Si dangling bond with three C neighbors and an added S atom near the polar 4H-SiC/SiO2 interface, d = 0.8 Å into 4H-SiC, interface 1: SiO2/Si-face 4H-SiC(0001) by HISS (remark: one site in one model; shallow levels aren't counted; a lower structure may be missing; the passivant also bonds to other atoms; its rebonding leaves an atom further out short of a bond; its depth differs with its charge) => stable charge state q at EF = EV (4H-SiC) 1 e, q(EF = EC), 4H-SiC -1 e